First-principles data

## Sn at the Σ7 (0001) twist grain boundary in hcp Ru, one solute atom per 1.33 nm²
PBEsol results
remark: the same calculation in r2SCAN missed its lab check
E<sub>seg</sub>,min (from a bulk Ru substitutional site, negative if bound): -0.78 eV